r2SCAN+D3(BJ) predicts that the (11-20) surface of AlBAs2 (R3m) (9.2 Å film) has a surface energy of 0.79 J/m².
SevenNet-l3i5 (machine-learned potential) predicts that kusachiite (copper bismuth oxide) (remark: not the ground state) has a formation energy of -1.05 eV per atom.
DFT-PBEsol predicts that monoclinic AcHO2 (100) (P21) (4.2 Å film) has an electron affinity of 1.51 eV.
rev-vdW-DF2 gives the (101) surface of TlSe-type TlInTe2 (I4/mcm) (10.8 Å film) an ionization potential of 4.85 eV.
DFT-PBEsol gives monoclinic La3FeAu (010) (C2/m) (3.8 Å film) a density of states within about 0.2 eV of the Fermi level of 0.956 states/eV per atom and a largest spin moment on one atom of 0.000 μB.
PET-OMat-S (machine-learned potential) predicts that cubic YFeF6 (Fm-3m) has a shear modulus (Hill average) of 36.47 GPa, a Young's modulus (Hill average) of 95.66 GPa, an elastic constant C11 of 215.2 GPa, an elastic constant C12 of 19.28 GPa, an elastic constant C44 of 16.05 GPa and a Poisson's ratio (Hill average) of 0.311.
DSH gives As substituting for N (site 3 of 7) in Y2Sc3In2N7 (R3m) (1 in 21) a theoretical widest gap near the Fermi level of 1.316 eV and a theoretical gap between filled and empty levels of 1.316 eV.
optB88-vdW gives monoclinic NaLi2AgIn2Ga2S8 (C2) an energy of mixing from NaLiInGaS4 and LiAgInGaS4 in the I-4 structure of 1.833 meV/atom.
DFT (r2SCAN) gives tetragonal ScHfTaO6 (100) (P42nm) (7.2 Å film) an ionization potential of 7.94 eV.
DFT (r2SCAN) predicts that ilmenite-type calcium stannate (11-20) (11.0 Å film) has a surface energy of 1.31 J/m².
GW (G₀W₀@r2SCAN) gives the As_O defect (site 1 of 4) in monoclinic La2TaNbO8 (C2) (1 in 16) a theoretical gap between filled and empty levels of 1.747 eV.
r2SCAN+rVV10 predicts that tetragonal ordered In0.8Al0.2As (I-4) has a volume of 26.9 Å³ per atom.
DFT (r2SCAN) gives the Hf_Ti defect (site 2 of 2) in Ni3Ti-type TiPt3 (1 in 8) a lattice constant a of 5.568 Å, a lattice constant c of 9.061 Å, a mean distance from the doped site to its 12 nearest neighbours of 2.803 Å and a change in volume per atom of 0.879 %.
DFT-PBEsol predicts that monoclinic V2Pd2AgAu (C2) (remark: doubtful) has a net magnetic moment of 0.01 μB per atom.
N12 gives the Au_Ir defect in cubic MgScIrNi (F-43m) (1 in 8) (remark: doubtful: it includes the strain energy of another functional's geometry) a substitution energy of 0.34 eV.
rVV10 gives an atomically thin sheet of monoclinic Sb2SSeTe (C2/m) (1 layer) a cleavage energy of 0.39 J/m².
hybrid DFT (HSE06) predicts that the B_i⁰ defect in rhombohedral La2Rh3Ge (R-3m) (24-atom cell) has a density of states within about 0.4 eV of the Fermi level of 0.397 states/eV per atom.
hybrid DFT (HSE06) gives the Ga_Ge defect (site 1 of 2) in monoclinic Ag4HgGe2S7 (Cc) (1 in 4) a substitution energy of 0.23 eV.
MACE-MPA-0 (machine-learned potential) predicts that tetragonal RuRh2Pd (P4/mmm) (remark: without LO-TO splitting) has a highest zone-center phonon frequency of 195 cm⁻¹.
DFT-PBEsol gives triclinic potassium tribromide (P-1) a volume of 37.5 Å³ per atom.
DFT (r2SCAN) predicts that the Pb_Zr defect in rhombohedral Hf3Zr3NbN8 (R-3m) (1 in 6) has a density of states within about 0.4 eV of the Fermi level of 0.258 states/eV per atom.
DFT (LDA) gives Ca2Pd2Al4SiGe (Amm2) (remark: doubtful: it includes the strain energy of another functional's geometry) a formation energy of -0.73 eV per atom.
r2SCAN+SOC gives the v_Y⁰ defect (site 3 of 3) in tetragonal LaY5Al4 (P4/mmm) (40-atom cell) a density of states within about 0.4 eV of the Fermi level of 0.685 states/eV per atom.
LAK predicts that ZnAlAsSe (R3m) has a mean electron effective mass of 0.17 electron masses.
r2SCAN+SOC predicts that the (110) surface of HfZrBi (I4mm) (5.3 Å film) (remark: doubtful: it includes the strain energy of another functional's geometry) has a surface energy of 0.97 J/m².
DFT (r2SCAN) predicts that the H_i⁰ defect in tetragonal Sc2Pt9Zn (P4/mmm) (24-atom cell, from the pure elements) has a formation energy of 0.41 eV.
hybrid DFT (HSE06) gives cubic Pd2ZnIn (110) (Fm-3m) (11.1 Å film) a theoretical band gap of 0.00 eV.
DFT (LDA) predicts that Sc3NiGa3Si2 (P31m) has a density of states within about 0.4 eV of the Fermi level of 0.452 states/eV per atom.
TASK gives CaBi2RuO6 (R3) a density of states within about 0.4 eV of the Fermi level of 0.285 states/eV per atom, a spin polarisation near the Fermi level of -99.78 % and a largest spin moment on one atom of 1.509 μB.
r2SCAN+D3(BJ) gives a sheet of TaMo3ReS10 (Cm) (2 layers) (remark: doubtful) an ionization potential of 5.22 eV.
hybrid DFT (HSE06) predicts that rhombohedral HfPd4Al3 (11-20) (R-3m) (6.6 Å film) has a work function of 4.47 eV.
DFT (r2SCAN) gives trigonal Sr3ZrFe2O9 (P-3m1) a lattice constant a of 5.554 Å and a lattice constant c of 6.831 Å.